Computed values

- γ-CuTi: PW91 density of states within about 0.2 eV of the Fermi level 0.597 states/eV per atom, mean Fermi velocity 3.783 10⁵ m/s
- Pt₂Y in No. 227, cell parameters taken from YIr₂: PBEsol density of states within about 0.2 eV of the Fermi level 0.525 states/eV per atom, Drude plasma energy (mean over directions) 3.769 eV, resistivity times mean free path, ρλ (mean over directions) 16.90 10⁻¹⁶ Ω m²